Formula	Space group	Theory	Atomic volume [Å³ per atom]
Ru<sub>6</sub>WNbSi<sub>4</sub>	I4/mmm, No. 139	PET-OMat-S (machine-learned potential)	13.5